DFT results

Bi2Te2Se, sheet
functional: PBE+rVV10L
mean electron effective mass: 0.09 electron masses